Simulation summary

crystal, symmetry, case, theory, remark, substitution energy [eV]
2H-NbS2, -, "lanthanum replacing niobium, sublattice concentration 1/8", MS-B86bl, doubtful: it includes the strain energy of another functional's geometry, 0.89
Al3ZnAg4Ca2, "P-4m2, tetragonal", "lead replacing silver (site 3 of 3), sublattice concentration 1/16", PET-MAD-S 1.6 (machine-learned potential), -, 0.09
RbKNaSb, F-43m, "Sn substituting for Sb, 1 in 8", r2SCAN meta-GGA, -, 1.94
Nb5Si3, P63/mcm, "Mn substituting for Si, 1 in 12", r2SCAN+rVV10, -, 2.40
MoW3Se4Te4, "P-6m2, hexagonal", "tantalum replacing molybdenum, sublattice concentration 1/4", vdW-DF3-opt2, doubtful: it includes the strain energy of another functional's geometry, -0.68
Au2PdMg8, "Immm, orthorhombic", "indium replacing magnesium (next to 2 Au, 8 Mg and 2 Pd), sublattice concentration 1/32", r2SCAN meta-GGA, -, 0.05
Sn2S3, -, "phosphorus replacing sulfur (2-fold site) in a sheet, sublattice concentration 1/18", MS0, doubtful: it includes the strain energy of another functional's geometry, 1.78
Ir, "I4/mmm, tetragonal", "substitutional scandium atom, sublattice concentration 1/36", DFT (PBEsol), -, -2.18
PtMg11Sr, "C2/m, monoclinic", "lanthanum replacing strontium, sublattice concentration 1/4", vdW-DF-C09, doubtful: it includes the strain energy of another functional's geometry, -0.12
ScCu4In, F-43m, "Zn substituting for Cu, 1 in 16", r2SCAN+rVV10, -, 0.17
SnHgNa2Se4, "I-4, tetragonal", "gallium replacing mercury, sublattice concentration 1/4", DFT (PBEsol), -, -0.40
ZnCd3SSe3, "Pm, monoclinic", "gold replacing cadmium (site 1 of 3), sublattice concentration 1/12", DFT (PBEsol), -, 2.00
Al4PtRu3, "Pmmm, orthorhombic", "germanium replacing aluminum (next to 6 Al, 2 Pt and 6 Ru), sublattice concentration 1/16", optB88-vdW, doubtful: it includes the strain energy of another functional's geometry, 1.20
RuNb3, "Fm-3m, cubic", "hafnium replacing niobium (next to 8 Nb), sublattice concentration 1/24", DFT (PBEsol), -, 0.48
monoclinic Cu2SiS3, Cc, "Ag substituting for Si, 1 in 6", r2SCAN meta-GGA, -, 2.10
Ga4Al4TeSe7, P3m1, "Zn substituting for Ga (site 2 of 4), 1 in 16", DFT-LDA, doubtful: it includes the strain energy of another functional's geometry, 0.78
Zn3FeY4, "P4/mmm, tetragonal", "gallium replacing zinc (14-fold site), sublattice concentration 1/12", HSE06 hybrid DFT, doubtful: the cell isn't fully relaxed, -0.80
YPd6Cu6, C2/m, "In substituting for Pd (site 3 of 3), 1 in 12", r2SCAN+SOC, doubtful: it includes the strain energy of another functional's geometry, -0.19
NiIrSi4, "R-3m, rhombohedral", "germanium replacing silicon (4-fold site), sublattice concentration 1/16", DFT-LDA, doubtful: it includes the strain energy of another functional's geometry, 0.68
MgSn5Te6, C2/m, "Au substituting for Sn (site 2 of 3), 1 in 15", r2SCAN meta-GGA, -, 1.00
hexagonal CrSi2, -, "oxygen replacing silicon, sublattice concentration 1/18", r2SCAN+rVV10, -, 1.57
Al3Pd2Y, "P6/mmm, hexagonal", "cadmium replacing aluminum, sublattice concentration 1/18", r2SCAN meta-GGA, -, 1.05
InSc2N3, "P2/m, monoclinic", "gallium replacing indium, sublattice concentration 1/4", HSE06 hybrid DFT, doubtful: it includes the strain energy of another functional's geometry, -0.51
W3Mo3Al2, Pmm2, "In substituting for Al (site 1 of 2), 1 in 8", DFT (PBEsol), -, 1.70
AgGdSi, "P-62m, hexagonal", "hafnium replacing gadolinium, sublattice concentration 1/9", r2SCAN meta-GGA, -, 0.86
AuPdV2S4, "P-3m1, trigonal", "indium replacing vanadium, sublattice concentration 1/8", PET-OMat-S (machine-learned potential), doubtful: the cell isn't fully relaxed, 4.34
orthorhombic antiperovskite Sr3SiO, -, "arsenic replacing silicon, sublattice concentration 1/8", DFT (PBEsol), -, -1.29
Ti2Hf3Ge3, "P63/mcm, hexagonal", "tin replacing germanium, sublattice concentration 1/12", HSE06 hybrid DFT, -, 1.15
Ga3PAsSb, "Pmn21, orthorhombic", "tin replacing gallium (next to 1 As, 2 P and 1 Sb), sublattice concentration 1/12", r2SCAN+D3(BJ), doubtful: it includes the strain energy of another functional's geometry, 1.47
TiSi2-type Al2Ru, -, "bismuth replacing aluminum, sublattice concentration 1/16", vdW-DF2, doubtful: it includes the strain energy of another functional's geometry, 4.74
Ag2SrBaTe2F2, "P4mm, tetragonal", "chlorine replacing fluorine, sublattice concentration 1/8", DFT-LDA, doubtful: it includes the strain energy of another functional's geometry, 2.82
TaMoS3Se, R3m, "As substituting for Se, 1 in 4", HSE06+D3(BJ), doubtful: it includes the strain energy of another functional's geometry, 1.69